- Ag2Au2SnPbO4 (C2): LAK (remark: doubtful: it includes the strain energy of another functional's geometry) ΔE<sub>mix</sub> vs. C2/c AgAuPbO<sub>2</sub> and C2/c AgAuSnO<sub>2</sub> -3.983 meV per atom